cubic PbTiO3 in Pm-3m, #221; PBE; calculated bandgap energy 1.5 eV
CsPbBr2I in P4/mmm, #123, +1.6% uniaxial strain along [110], other dimensions held; PBEsol; lowest zone-center optical phonon frequency (negative if imaginary) -28.76 cm-1
Ti2GeSi3 in C2; r2SCAN (remark: doubtful: it includes the strain energy of another functional's geometry); formation energy -0.5 eV per atom
Zr4CAs4 in I4/mmm, #139, +3% biaxial strain in the (001) plane; LDA; calculated bandgap energy 0.0 eV
Cu3Ni in I4/mmm, #139; r2SCAN; lattice parameter a 3.575 Å; c 6.991 Å; mass density 9.269 g/cm³; average nearest-neighbor distance 2.500 Å; distance from copper to the closest atom in its first coordination shell 2.500 Å; largest Cu–ligand distance in the first coordination shell 2.528 Å
NbRu2Al in P4/mmm, #123; SevenNet-l3i5 (machine-learned potential) (remark: without LO-TO splitting); ω_max(Γ) 344 cm-1
zinc-blende GaP in F-43m, +1% biaxial strain in the (110) plane; revPBE (remark: doubtful); average electron effective mass 0.20 m₀; vs measured: GaP (F-43m): electron mass = 0.25 m_e (n-type, cyclotron mass, B along [100], pulsed-field cyclotron resonance)
GaAlSeO6 in P-421m, #113; PET-MAD-S 1.6 (machine-learned potential); Hill shear modulus 134.9 GPa; isotropic Young's modulus in the Voigt–Reuss–Hill (VRH) scheme 336.0 GPa; c11 311.7 GPa; c12 160.3 GPa; c13 141.9 GPa; c33 500.4 GPa
Li2TiWO6 in R3, -0.75% uniaxial strain along [0001]; PBE; atomic volume 10 A^3/atom
Mg3Zr2O7 in Cmc21, #36, on the lattice of Mg3Ti2O7; LAK; calculated bandgap energy 5.1 eV
WTiSe2Te2 in P-6m2, #187, +1.5% biaxial strain in the (0001) plane, other dimensions held; PBE+rVV10L (remark: doubtful: the average over energy may be far from the value at the Fermi level itself, and can even change the other way); electronic density of states near the Fermi level (within about 0.2 eV) 0.514 states/eV per atom
V2WMoS8 in Pmm2, +1.6% biaxial strain in the (010) plane; PBE+D3(BJ); largest V–ligand distance in the first coordination shell 2.376 Å
Mn2PVS6, two-dimensional structure; PBE; net magnetic moment μ 1.0 μ_B/atom
HfTiMoS6, sheet, on the lattice of HfSnMoS6; HSE06; calculated bandgap energy 0.0 eV
CrMoN2 in Pmm2, #25; PBEsol; atomic volume 9 A^3/atom
GaAl2N3 in Immm, #71, +0.8% uniaxial strain along [100]; PBEsol; largest N–ligand distance in the first coordination shell 2.099 Å; strain averaged over the two transverse directions -0.139 %